Simulation summary

* RuNa3O4 (C2/m): DFT (r2SCAN) rms vibrational amplitude of sodium along a single axis at T = 298 K 0.116 Å, rms vibrational amplitude of ruthenium along a single axis at T = 298 K 0.063 Å, rms vibrational amplitude of oxygen along a single axis at T = 298 K 0.081 Å
* AlLaSe2 (Pm): DFT (r2SCAN) rms vibrational amplitude of lanthanum along a single axis at T = 298 K 0.080 Å, rms vibrational amplitude of aluminum along a single axis at T = 298 K 0.103 Å, rms vibrational amplitude of selenium along a single axis at T = 298 K 0.090 Å
* Pr4O4Se3 (Amm2): DFT (r2SCAN) rms vibrational amplitude of praseodymium along a single axis at T = 298 K 0.076 Å, rms vibrational amplitude of oxygen along a single axis at T = 298 K 0.084 Å, rms vibrational amplitude of selenium along a single axis at T = 298 K 0.103 Å
* MnBiCa2O6 (Cmc21): r2SCAN+U rms vibrational amplitude of calcium along a single axis at T = 298 K 0.097 Å, rms vibrational amplitude of bismuth along a single axis at T = 298 K 0.082 Å, rms vibrational amplitude of manganese along a single axis at T = 298 K 0.082 Å, rms vibrational amplitude of oxygen along a single axis at T = 298 K 0.104 Å
* Sn(SO4)2·2H2O (P21/c): r2SCAN+rVV10 rms vibrational amplitude of tin along a single axis at T = 298 K 0.095 Å, rms vibrational amplitude of hydrogen along a single axis at T = 298 K 0.171 Å, rms vibrational amplitude of sulfur along a single axis at T = 298 K 0.102 Å, rms vibrational amplitude of oxygen along a single axis at T = 298 K 0.130 Å
* ordered MgHf0.5Zr0.5N2 (P2/m): DFT (r2SCAN) rms vibrational amplitude of magnesium along a single axis at T = 298 K 0.074 Å, rms vibrational amplitude of hafnium along a single axis at T = 298 K 0.055 Å, rms vibrational amplitude of zirconium along a single axis at T = 298 K 0.056 Å, rms vibrational amplitude of nitrogen along a single axis at T = 298 K 0.061 Å
* Ge3Sb4O12 (I-43d): DFT (r2SCAN) rms vibrational amplitude of germanium along a single axis at T = 298 K 0.079 Å, rms vibrational amplitude of antimony along a single axis at T = 298 K 0.084 Å, rms vibrational amplitude of oxygen along a single axis at T = 298 K 0.111 Å
* CoMgF6 (R-3): r2SCAN+U rms vibrational amplitude of magnesium along a single axis at T = 298 K 0.086 Å, rms vibrational amplitude of cobalt along a single axis at T = 298 K 0.073 Å, rms vibrational amplitude of fluorine along a single axis at T = 298 K 0.103 Å
* Zn2Ba2SbAsF2 (P4mm): DFT (r2SCAN) rms vibrational amplitude of barium along a single axis at T = 298 K 0.105 Å, rms vibrational amplitude of zinc along a single axis at T = 298 K 0.122 Å, rms vibrational amplitude of antimony along a single axis at T = 298 K 0.105 Å, rms vibrational amplitude of arsenic along a single axis at T = 298 K 0.108 Å, rms vibrational amplitude of fluorine along a single axis at T = 298 K 0.117 Å
* GaCuSeS (Cc): DFT (r2SCAN) rms vibrational amplitude of copper along a single axis at T = 298 K 0.121 Å, rms vibrational amplitude of gallium along a single axis at T = 298 K 0.093 Å, rms vibrational amplitude of selenium along a single axis at T = 298 K 0.090 Å, rms vibrational amplitude of sulfur along a single axis at T = 298 K 0.091 Å
* AlAsO4 (I-4): DFT (r2SCAN) rms vibrational amplitude of aluminum along a single axis at T = 298 K 0.100 Å, rms vibrational amplitude of arsenic along a single axis at T = 298 K 0.097 Å, rms vibrational amplitude of oxygen along a single axis at T = 298 K 0.128 Å
* BaSb (P-62m): r2SCAN+rVV10 rms vibrational amplitude of barium along a single axis at T = 298 K 0.116 Å, rms vibrational amplitude of antimony along a single axis at T = 298 K 0.119 Å
* GaNaO2 (R-3m): DFT (r2SCAN) rms vibrational amplitude of sodium along a single axis at T = 298 K 0.087 Å, rms vibrational amplitude of gallium along a single axis at T = 298 K 0.061 Å, rms vibrational amplitude of oxygen along a single axis at T = 298 K 0.068 Å
* CuPt-ordered GaAs0.5P0.5 (R3m): DFT (r2SCAN) rms vibrational amplitude of gallium along a single axis at T = 298 K 0.087 Å, rms vibrational amplitude of arsenic along a single axis at T = 298 K 0.082 Å, rms vibrational amplitude of phosphorus along a single axis at T = 298 K 0.080 Å
* SrGaSn (P63/mmc): DFT (r2SCAN) rms vibrational amplitude of strontium along a single axis at T = 298 K 0.111 Å, rms vibrational amplitude of gallium along a single axis at T = 298 K 0.118 Å, rms vibrational amplitude of tin along a single axis at T = 298 K 0.100 Å
* Bi8Te9 (R-3m): r2SCAN+rVV10 rms vibrational amplitude of bismuth along a single axis at T = 298 K 0.122 Å, rms vibrational amplitude of tellurium along a single axis at T = 298 K 0.108 Å
* NaGaH4 (Cmcm): DFT (r2SCAN) rms vibrational amplitude of sodium along a single axis at T = 298 K 0.186 Å, rms vibrational amplitude of gallium along a single axis at T = 298 K 0.157 Å, rms vibrational amplitude of hydrogen along a single axis at T = 298 K 0.250 Å
* ordered Hf0.75Zr0.25S2 (R-3m): r2SCAN+rVV10 rms vibrational amplitude of hafnium along a single axis at T = 298 K 0.102 Å, rms vibrational amplitude of zirconium along a single axis at T = 298 K 0.110 Å, rms vibrational amplitude of sulfur along a single axis at T = 298 K 0.099 Å
* HfZrS6 (Pm): r2SCAN+rVV10 rms vibrational amplitude of hafnium along a single axis at T = 298 K 0.078 Å, rms vibrational amplitude of zirconium along a single axis at T = 298 K 0.078 Å, rms vibrational amplitude of sulfur along a single axis at T = 298 K 0.095 Å
* Ca2AlMoO6 (P21/c): r2SCAN+U rms vibrational amplitude of calcium along a single axis at T = 298 K 0.081 Å, rms vibrational amplitude of aluminum along a single axis at T = 298 K 0.060 Å, rms vibrational amplitude of molybdenum along a single axis at T = 298 K 0.052 Å, rms vibrational amplitude of oxygen along a single axis at T = 298 K 0.076 Å
* apatite-type Ba5P3O12Br: DFT (r2SCAN) rms vibrational amplitude of barium along a single axis at T = 298 K 0.095 Å, rms vibrational amplitude of phosphorus along a single axis at T = 298 K 0.083 Å, rms vibrational amplitude of oxygen along a single axis at T = 298 K 0.118 Å, rms vibrational amplitude of bromine along a single axis at T = 298 K 0.105 Å
* CdCeNa2O4 (P2/m): DFT (r2SCAN) rms vibrational amplitude of sodium along a single axis at T = 298 K 0.118 Å, rms vibrational amplitude of cerium along a single axis at T = 298 K 0.072 Å, rms vibrational amplitude of cadmium along a single axis at T = 298 K 0.088 Å, rms vibrational amplitude of oxygen along a single axis at T = 298 K 0.091 Å
* harmunite (Fe2CaO4): r2SCAN+U rms vibrational amplitude of calcium along a single axis at T = 298 K 0.071 Å, rms vibrational amplitude of iron along a single axis at T = 298 K 0.063 Å, rms vibrational amplitude of oxygen along a single axis at T = 298 K 0.070 Å
* SnSc2MgO6 (R3): DFT (r2SCAN) rms vibrational amplitude of magnesium along a single axis at T = 298 K 0.073 Å, rms vibrational amplitude of scandium along a single axis at T = 298 K 0.064 Å, rms vibrational amplitude of tin along a single axis at T = 298 K 0.057 Å, rms vibrational amplitude of oxygen along a single axis at T = 298 K 0.072 Å
* congolite (Fe3B7O13Cl): r2SCAN+U rms vibrational amplitude of iron along a single axis at T = 298 K 0.077 Å, rms vibrational amplitude of boron along a single axis at T = 298 K 0.062 Å, rms vibrational amplitude of oxygen along a single axis at T = 298 K 0.066 Å, rms vibrational amplitude of chlorine along a single axis at T = 298 K 0.101 Å
* NaGe2VO6 (C2/c): r2SCAN+U rms vibrational amplitude of sodium along a single axis at T = 298 K 0.110 Å, rms vibrational amplitude of germanium along a single axis at T = 298 K 0.066 Å, rms vibrational amplitude of vanadium along a single axis at T = 298 K 0.065 Å, rms vibrational amplitude of oxygen along a single axis at T = 298 K 0.087 Å
* TaCu2AgS4 (P-42m): DFT (r2SCAN) rms vibrational amplitude of silver along a single axis at T = 298 K 0.159 Å, rms vibrational amplitude of copper along a single axis at T = 298 K 0.127 Å, rms vibrational amplitude of tantalum along a single axis at T = 298 K 0.086 Å, rms vibrational amplitude of sulfur along a single axis at T = 298 K 0.109 Å
* NbSbF10 (P-1): r2SCAN+rVV10 rms vibrational amplitude of niobium along a single axis at T = 298 K 0.130 Å, rms vibrational amplitude of antimony along a single axis at T = 298 K 0.129 Å, rms vibrational amplitude of fluorine along a single axis at T = 298 K 0.172 Å
* ordered CuIn0.5Al0.5S2 (I-4): DFT (r2SCAN) rms vibrational amplitude of copper along a single axis at T = 298 K 0.126 Å, rms vibrational amplitude of indium along a single axis at T = 298 K 0.099 Å, rms vibrational amplitude of aluminum along a single axis at T = 298 K 0.091 Å, rms vibrational amplitude of sulfur along a single axis at T = 298 K 0.093 Å
* TaAlO4 (I41/a): DFT (r2SCAN) rms vibrational amplitude of aluminum along a single axis at T = 298 K 0.065 Å, rms vibrational amplitude of tantalum along a single axis at T = 298 K 0.053 Å, rms vibrational amplitude of oxygen along a single axis at T = 298 K 0.071 Å
* RbAgO (I4/mmm): DFT (r2SCAN) rms vibrational amplitude of rubidium along a single axis at T = 298 K 0.140 Å, rms vibrational amplitude of silver along a single axis at T = 298 K 0.131 Å, rms vibrational amplitude of oxygen along a single axis at T = 298 K 0.135 Å
* defect chalcopyrite In2ZnSe4: r2SCAN+rVV10 rms vibrational amplitude of zinc along a single axis at T = 298 K 0.121 Å, rms vibrational amplitude of indium along a single axis at T = 298 K 0.114 Å, rms vibrational amplitude of selenium along a single axis at T = 298 K 0.110 Å